According to DFT-r2SCAN, Sr/Hf co-substituted wurtzite AlN with cation-site fractions of 8.33% Sr and 8.33% Hf (fully relaxed, single Al<sub>40</sub>Sr<sub>4</sub>Hf<sub>4</sub>N<sub>48</sub> SQS) (remark: not checked against measurements) has a cell length a of 3.220 angstrom and a lattice parameter c of 5.098 angstrom.

According to DFT (LDA), polar Pca2₁ ZrO<sub>2</sub> containing Ca on 3.12% of cation sites together with compensating O-site vacancies on 1.56% of O sites ((001) film, -2% epitaxial strain, one Zr<sub>31</sub>CaO<sub>63</sub> SQS supercell) (remark: not checked against measurements) has a cell length a of 5.110 angstrom, a lattice constant b of 4.920 angstrom and a lattice parameter c of 5.126 angstrom.

According to DFT (LDA), wurtzite AlN with 8.33% B on the cation sublattice, the B atoms filling neighboring basal planes in turn (Al<sub>44</sub>B<sub>4</sub>N<sub>48</sub> supercell, cell shape and volume relaxed to zero stress) (remark: not checked against measurements) has a cell length a of 3.055 angstrom and a lattice parameter c of 4.875 angstrom.

According to DFT (LDA), Ca/Ti co-substituted wurtzite AlN with cation-site fractions of 8.33% Ca and 8.33% Ti ((0001) film, 0% epitaxial strain, one Al<sub>40</sub>Ca<sub>4</sub>Ti<sub>4</sub>N<sub>48</sub> SQS supercell) (remark: not checked against measurements) has a cell length a of 3.162 angstrom and a lattice parameter c of 4.976 angstrom.